Formula; Symmetry; Method; Theoretical Eg [eV]
CsCuUS4; P2_1/m; HSE; 0.00